formula; space group; functional; magnetization M [μB per atom]
Ba2P2Se6; P2_1/c; r²SCAN+rVV10; 0.00
cubic AlF6K3; -; r2SCAN; 0.00